DFT results

1. O vacancy with added H and F near the a-HfO2/a-In2O3 interface, 0.6 Å into the amorphous In2O3 from interface 1: HISS (remark: one site in one model; not checked against measurements) binding energy (positive if bound) relative to a free H atom and a free F atom (charge 0 before and after) 7.09 eV
2. pentatitanium trisilicide (space group P63/mcm), Ni impurity, rich limits set by the pure elements or spontaneous vacancies, ignoring other compounds: r2SCAN meta-GGA (remark: this method missed its lab check; a lower electronic state may exist; this route is in doubt) equilibrium activation energy of diffusion by Ti vacancies, from its most stable site (Ti-rich) 6.74 eV, equilibrium activation energy of diffusion by Ti vacancies, from its most stable site (Si-rich) 3.99 eV